Calculations on the neutral point defect Ge_{Ni} in tetragonal LaNiRuGe2 (I-4m2, #119) (25-atom cell) with hybrid DFT (HSE06) yield an electronic density of states near the Fermi level (within about 0.4 eV) of 0.409 states/eV per atom.
With OFR2, we obtain for the (0001) facet of trigonal Ta2MoCo9 (P-3m1, #164) (18.6 Å film) (remark: doubtful: it includes the strain energy of another functional's geometry) a specific surface energy of 2.9 J/m².